Ga DB (Sb_2O back-bonded) near Al2O3/GaSb(001) with Ga termination, 0.2 Å into the GaSb from interface 1, the upper cation-terminated (001) face of GaSb against Al2O3, total charge 0, reaction: Ga• + H2O → Ga-OH + H by HSE06 (remark: one path at one site in one model; the released atom ends up bonded, not free; more than one step, with one saddle converged; not checked against measurements) => ETS − E(DB⁰) − E(H2O, gas) 0.81 eV